First-principles data

tetragonal Cu₅Ta₄ (I4/mmm) | PBEsol | computed energy band gap: 0.00 eV
orthorhombic MoTiHf₄ (Amm2) | HSE06 | computed energy band gap: 0.00 eV
trigonal SbGa₃N₂P₂ (P3m1), on the lattice of SbAl3N2P2 | r2SCAN | computed energy band gap: 0.00 eV
triclinic CH₈N₄O₄S (P1̄) | HSE06+D3(BJ) | computed energy band gap: 7.02 eV